First-principles data

[PBEsol ΔSCF on r2SCAN+rVV10 geometries] p(2×2)-O/Ir(111) (0.25 ML, fcc hollow), surface Ir atom (bonded to H and 9 Ir; 1.2 Å below the adsorbate-free surface's top heavy atom; one of 3 alike) beside intact adsorbed AlEt3, coverage = 0.98/nm2 (remark: its lab check passed, but had no case like this; at best metastable, as a reacted form is lower): core-level Ir 4f7/2 binding energy (from the Fermi level, calibrated to one measured line) = 60.28 eV, core-level Ir 4f7/2 binding-energy shift (relative to the substrate's own line) = -0.53 eV